{"formula": "trigonal Pd2Ni2AgIn5", "sg": "P3m1", "case": "(11-20) face, t_film = 6.6 Å", "xc": "hybrid DFT (HSE06)", "computed energy band gap [eV]": 0.00}
{"formula": "tetragonal TaW5Mo4", "sg": "P4/mmm", "case": "(110) face, t_film = 8.9 Å", "xc": "rev-vdW-DF2", "computed energy band gap [eV]": 0.00}
{"formula": "monoclinic LaPt4Al3", "sg": "C2/m", "xc": "hybrid DFT (HSE06)", "computed energy band gap [eV]": 0.00}
{"formula": "orthorhombic Ca3TaN3", "sg": "Cmcm", "case": "(001) face, t_film = 10.2 Å", "xc": "hybrid DFT (HSE06)", "computed energy band gap [eV]": 1.14}
{"formula": "FeCoAl2", "sg": "Fm-3m", "case": "(110) surface, 6.0 Å film", "xc": "HISS", "computed energy band gap [eV]": 0.00}
{"formula": "La2Ir", "case": "thin (10-10)-oriented layer, ca. 11 Å thick, outermost lanthanum exchanged for lutetium", "xc": "hybrid DFT (HSE06)", "computed energy band gap [eV]": 0.00}
{"formula": "monoclinic AgBrCl", "sg": "Cm", "case": "atomically thin sheet, 1 ML", "xc": "mBEEF", "computed energy band gap [eV]": 0.00}
{"formula": "orthorhombic TaNbNi", "sg": "Fmmm", "case": "(110) face, t_film = 6.3 Å", "xc": "hybrid DFT (HSE06)", "computed energy band gap [eV]": 0.00}